Calculated properties

r²SCAN run on KO5Sr2Ta in Immm finished: computed band-gap energy = 3.91 eV
r²SCAN run on AlCaZn in Imm2 finished: average QTAIM charge of Ca = 1.33 e, average QTAIM charge of Zn = -1.14 e, average QTAIM charge of Al = -0.19 e
r²SCAN run on Ir2La2Zn in Immm finished: single-crystal elastic constant C11 = 159 GPa, single-crystal elastic constant C12 = 88.5 GPa, single-crystal elastic constant C13 = 95.6 GPa, single-crystal elastic constant C22 = 170 GPa, single-crystal elastic constant C23 = 61.7 GPa, single-crystal elastic constant C33 = 154 GPa
r²SCAN run on Nb14WFe in Cmmm finished: total magnetic moment per atom = 0.00 Bohr magnetons per atom
r²SCAN run on AuLaPtSi2 in P4/nmm finished: volume-normalized absorption cross section of a small nanosphere in water (400–700 nm) = 16 μm²/μm³, volume-normalized absorption cross section of a small nanosphere in water (700–1350 nm) = 8.8 μm²/μm³
r²SCAN run on Al4PdTi3 in P4/mmm finished: average QTAIM charge of Ti = 0.77 e, average QTAIM charge of Pd = -1.79 e, average QTAIM charge of Al = -0.13 e
r2SCAN+rVV10 run on AuGaTe2 in I-42d finished: cell volume per atom = 29.6 Å^3/atom
r²SCAN run on AgO6Pt2 in P-31m finished: largest sphere-integrated spin magnetic moment = 0.22 μB
r²SCAN run on In3Sr2 in Cmce finished: L* value = 82, a* = 0.00, b* value = 3, chroma (C*_ab) = 3
r²SCAN run on GeRuV2 in Ama2 finished: germanium 4p occupation number per atom = 3.1, centre of gravity of the occupied Ge 4p states with respect to the Fermi energy = -4.46 eV
r²SCAN run on Y6ScIn5 in Immm finished: single-crystal elastic constant C44 = 47.9 GPa, single-crystal elastic constant C55 = 14.5 GPa, single-crystal elastic constant C66 = 51.1 GPa
r²SCAN run on Sc3MgZr2 in P4/mmm finished: ρ × λ (worst axis) = 31.9 ×10⁻¹⁶ Ω m²
r2SCAN+U+rVV10 shifted to the HSE06 gap run on CsYCoCl6 in C2 finished: real part of the refractive index for E ∥ c at 589 nm = 1.67, refractive index along the a axis at 589 nm = 1.68, refractive index along the b axis at 589 nm = 1.68
r²SCAN run on HfPdPtZn in I-4m2 (remark: metallic, and in good metals electrons carry most of the heat) finished: Wiedemann–Franz electronic thermal conductivity at 300 K = 18 W/m·K, Pugh ratio (K/G) = 3.20, longitudinal acoustic velocity = 4.27 km s⁻¹, transverse wave speed c_T = 2.01 km s⁻¹, Debye sound velocity v_D = 2.26 km s⁻¹, Θ_D = 268 K, κ_ph,min = 0.73 W/m·K
r²SCAN run on FeRh6Al5 in Cmmm finished: average QTAIM charge of Fe = 0.72 e, average QTAIM charge of Rh = -1.84 e, average QTAIM charge of Al = 2.07 e
r²SCAN run on FeGdGeO5 in Pbam, 155Gd Mössbauer effect finished: Gd isomer shift relative to the SmPd3 source = 0.58 mm/s, e²qQ for Gd = 5.38 mm/s, principal EFG component V_zz at the Gd site = 12.2 ×10²¹ V/m², EFG asymmetry (Gd) = 0.79
r2SCAN+U shifted to the HSE06 gap run on Ti2V2O7 in C2/m finished: n(0) = 2.11, high-frequency relative permittivity = 4.43, real refractive index (589 nm) = 2.18, double refraction at long wavelengths = 0.074, refractive-index anisotropy at 589 nm = 0.095, ν_d = 17
r²SCAN run on LaAgAu4 in F-43m finished: DOS at E_F = 0.51 per eV per atom
r²SCAN run on GaN3OSr4 in Pbca finished: single-crystal elastic constant C11 = 100 GPa, single-crystal elastic constant C12 = 46.1 GPa, single-crystal elastic constant C13 = 44.8 GPa, single-crystal elastic constant C22 = 127 GPa, single-crystal elastic constant C23 = 49.6 GPa, single-crystal elastic constant C33 = 128 GPa
r²SCAN run on C3Ca3Se in P-6m2 finished: G = 32.3 GPa, modulus of elasticity = 82.8 GPa, Poisson's ratio (μ) = 0.28, mass density = 2.94 g/cc, bulk modulus (K) = 63.2 GPa, universal anisotropy factor A_U = 0.61
r²SCAN run on Al4IrNiSc2 in Amm2 finished: single-crystal elastic constant C44 = 52.9 GPa, single-crystal elastic constant C55 = 72.3 GPa, single-crystal elastic constant C66 = 107 GPa
r2SCAN+rVV10 run on Au2La2Sb in P4/mbm finished: ρ × λ (worst axis) = 26.2 ×10⁻¹⁶ Ω m²
r²SCAN run on LuMnSi in Pnma finished: unsigned quadrupole coupling constant (QCC) of Mn = 17.9 MHz, highest-frequency Mn NQR line = 4.98 MHz, principal EFG component V_zz at the Si site = 1.44 ×10²¹ V/m², EFG asymmetry (Si) = 0.59
r²SCAN run on Ca2VN3 in Cmc21 finished: unsigned quadrupole coupling constant (QCC) of V = 5.65 MHz, highest-frequency V NQR line = 1.10 MHz